Mo (Im-3m), free-standing 1.34 nm thick (110) film, 6 atomic layers, 300 K, current along [001]
functional: RPBE on rescaled r2SCAN geometries
remark: not checked against measurements
ballistic-limit G/W: 23.9 G₀/nm
ballistic conductance per unit cross-sectional area: 1.38 ×10¹⁵ S/m²
ratio of ballistic conductance per cross-sectional area to that of the bulk: 1.10
σ/σ_bulk in the constant relaxation time approximation with τ = τ_bulk: 0.949

Ir (Fm-3m), free-standing 0.39 nm thick (100) film, 2 atomic layers, 300 K, current along [011]
functional: PBEsol on rescaled r2SCAN geometries
remark: not checked against measurements; the relaxation wasn't fully converged; functionals differ widely on its moments
width-normalized ballistic conductance at ΔE_F = -0.2 eV: 11.9 G₀/nm
width-normalized ballistic conductance at ΔE_F = -0.1 eV: 11.8 G₀/nm
width-normalized ballistic conductance at ΔE_F = +0.1 eV: 11.7 G₀/nm
width-normalized ballistic conductance at ΔE_F = +0.2 eV: 9.74 G₀/nm